Simulation summary

We ran r2SCAN+U on CdMn12Al7Si11O44(AsO4) in P1 (remark: the magnetic order is undecided) and found that its largest atomic moment is 4.35 μB, its magnetisation is 0.14 T and its lead of parallel spins over the best other order is -3 meV per magnetic atom.

We ran r²SCAN on Ti3N2 in R-3c and found that its volume is 11.1 Å³/atom.